{"formula": "As vacancy near the pseudomorphic Al0.25Ga0.75As/GaAs(001) interface", "case": "d_int = 2.1 Å in Al0.25Ga0.75As (interface #1), 1NN shell: 1 Al, 3 Ga", "xc": "r²SCAN", "remark": "one site in one model; a metastable level in HSE06; the same calculation in HSE06 missed its lab check", "thermodynamic charge-state transition energy (+1/0) from the valence band top of GaAs [eV]": 0.41}
{"formula": "SiO2 (silicon dioxide)", "sg": "P4_12_12", "case": "decohesion between adjacent (101) planes, α-cristobalite structure, cut between atomic planes 0.43 Å apart, with O outermost on both sides", "xc": "r²SCAN", "remark": "on a k-mesh that may miss the band edges", "computed E_g (rigid opening δ = 1.4 Å) [eV]": 1.06, "computed E_g (rigid opening δ = 1.9 Å) [eV]": 0.48, "computed E_g (rigid opening δ = 2.6 Å) [eV]": 0.15, "computed E_g (rigid opening δ = 3.6 Å) [eV]": 0.04}
{"formula": "reaction Al(C2H5)2(dmap)* → Al(C2H5)(dmap)* + C2H5* on Al-terminated Ni2Al3(10-11)", "case": "dmap: 1-dimethylamino-2-propoxide", "xc": "rev-vdW-DF2", "remark": "this method missed its lab check; no saddle was found on the path", "E_a along the proposed path (from the adsorbed reactant) [eV]": 0.39, "E_max of the proposed path vs. gas-phase reactant [eV]": -1.57}
{"formula": "glassy SiO_x at x = 1.75 (Si40O70 structural model)", "case": "reaction Si-Si + H2 → Si-H + H-Si of one molecule with one Si-Si bond, at one 2.33 Å bond picked for a low transition state and as typical, with the attacked Si bonded to 3 O and 1 Si, and the leaving Si to 2 O and 2 Si at angles of 103°, 113° and 114° to the bond", "xc": "transition-state theory on r2SCAN+rVV10", "remark": "not checked against measurements; the glass is a bond-switching model; other bonds change too; no tunnelling or back reaction", "pre-exponential factor including the ZPE term at 25 °C (log10 of the value in s⁻¹)": 9.5, "log10 of the first-order rate constant in s⁻¹ at 400 °C for a molecule adjacent to the bond": -8.2, "lg r at 400 °C (reaction frequency r per bond in s⁻¹, gas uptake equilibrated at 1 bar)": -11.1, "pre-exponential factor including the ZPE term at 400 °C (log10 of the value in s⁻¹)": 9.5, "log10 of the first-order rate constant in s⁻¹ at 900 °C for a molecule adjacent to the bond": -0.8, "lg r at 900 °C (reaction frequency r per bond in s⁻¹, gas uptake equilibrated at 1 bar)": -3.6}
{"formula": "alpha-aluminum oxide", "sg": "R-3c", "case": "Co replacing Al, total magnetic moment 3 μB for q = -1 and 2 μB for q = -2", "xc": "DD-r2SCAN", "remark": "such barriers missed their lab check, and real ones can be far lower", "height of the crossing point above the initial-state minimum in the configuration coordinate diagram, electron capture at q = -1 [eV]": 0.19, "activation barrier for capture of an electron at charge -1, Marcus model [eV]": 0.17}
{"formula": "dissociation of adsorbed MoF5 into adsorbed MoF4 and F on H-precovered Mo(110) (10.7 H atoms per nm²)", "case": "1.12 nm² surface supercell", "xc": "harmonic transition-state theory on RPBE//rev-vdW-DF2", "remark": "an adsorbed state may be short-lived; may be too fast, as any rise to the separated fragments isn't counted", "decadic logarithm of the forward rate coefficient in s⁻¹ at 200 °C": 11.8, "decadic logarithm of the forward rate coefficient in s⁻¹ at 300 °C": 12.0, "decadic logarithm of the forward rate coefficient in s⁻¹ at 400 °C": 12.1}
{"formula": "Ga-Zn-O in the amorphous phase (Ga:Zn at. ratio 1:1)", "case": "Zn atom (bonded to 4 O at 1.92 to 2.12 Å), defect-free quenched configuration #7", "xc": "LAK on r2SCAN geometries", "remark": "such values missed their lab check; a learned potential made the glass", "⁶⁷Zn NMR quadrupolar coupling parameter C_Q [MHz]": -20.7}
{"formula": "gas-phase TS for protolytic formation of Mo(OH)2F4 from Mo(OH)F5 and H2O with release of HF", "case": "on the singlet potential energy surface", "xc": "ωB97X-D3(BJ)", "bond-forming H···F distance [Å]": 1.09, "Mayer bond order of the incipient H···F bond": 0.56}
{"formula": "AlSb (aluminum antimonide)", "sg": "F-43m", "case": "Al PKA, individual trajectory, 144-atom cell, T = 0 K, struck atom bound to 4 Sb atoms and given 13.1 eV of kinetic energy, directed about 3° from [111] and 3° from the direction of a bonding partner, Sb atom 2.7 Å forward along the recoil axis at a lateral offset of 0.1 Å", "xc": "r²SCAN", "remark": "not checked against measurements", "highest potential energy of any trajectory frame, referenced to the ideal crystal [eV]": 11.21}
{"formula": "F-covered monoclinic HfO2(-111), 18.3 F atoms/nm²", "case": "reaction Hf(py)* + pyridine(g) → Hf(py)2* (py = pyridine) at a top Hf atom (originally bonded to 6 F; already out on the surface, 6.3 Å from its lattice site), after surface restructuring, in a cell of 1.31 nm²", "xc": "HSE06-D3(BJ)//r2SCAN+rVV10", "remark": "not checked against measurements; crowded by its periodic images; the surface has many rebuilt forms, and lower ones may exist; the surface is metastable, as it has a lower form", "reaction energy of the ligand uptake step [eV]": -1.85}
{"formula": "C interstitial at the asymmetric Σ27 (1 -4 1)/(-11 -4 5) grain boundary in bcc W (θ = 35.4°)", "case": "ML-potential energy ranking 70 of 77 (1 = lowest energy), solute loading 0.78 atoms per nm²", "xc": "r²SCAN", "closest C-W approach [Å]": 1.94, "Bader partial charge on the C solute [e]": -1.74, "volume of the C solute's Voronoi cell [Å3]": 9.4}
{"formula": "Si dangling bond with one back bond each to Ge, O and Si near the SiO2/Si0.5Ge0.5(001) interface (Si0.5Ge0.5 strained to Si)", "case": "0.7 Å into the Si0.5Ge0.5 from interface 2, total charge -1, reaction: Si-H + H in a bond of the channel → bare Si + H2", "xc": "r²SCAN", "remark": "one path at one site in one model; the bonds that change differ from those named; the same calculation in HSE06 missed its lab check", "forward activation energy [eV]": 1.13}